{"formula": "W3Si", "sg": "P4/nmm, No. 129", "case": "(001) face", "xc": "the study of adsorption in HSE06+D4 (starting from r2SCAN's structures)", "adsorption energy of H by HSE06+D4 [eV]": -0.58}
{"formula": "Pd4Sb", "sg": "R-3m, No. 166", "case": "(0001) face", "xc": "the study of adsorption in HSE06+D4 (starting from r2SCAN's structures)", "adsorption energy of H by HSE06+D4 [eV]": -0.69, "adsorption energy of S by HSE06+D4 [eV]": -0.59, "adsorption energy of H less that of S by HSE06+D4 [eV]": -0.09}